- bilayer of GaSe-type Ga2SeTe (Te-Ga-Ga-Se from the bottom) on GaSe-type Ga2SeTe (Se-Ga-Ga-Te from the bottom) with its upper layer shifted 5/6 of the cell's long diagonal from AbbA AccA stacking, sites lettered from the bottom, anions in capitals, AbbA BaaB is at 1/3: r²SCAN+rVV10 (remark: not checked against measurements) relative energy with respect to AbbA BaaB stacking 50.58 meV per unit cell, vdW gap d$_{vdW}$ (atomic plane to atomic plane) 4.010 Å
- antiparallel bilayer of GaSe-type InS midway between AbbA BaaB and AbbA CbbC stacking, site order: bottom to top, uppercase = anion: DFT-LDA (remark: not checked against measurements) relative energy with respect to AbbA BaaB stacking 18.88 meV per unit cell, vdW gap d$_{vdW}$ (atomic plane to atomic plane) 2.962 Å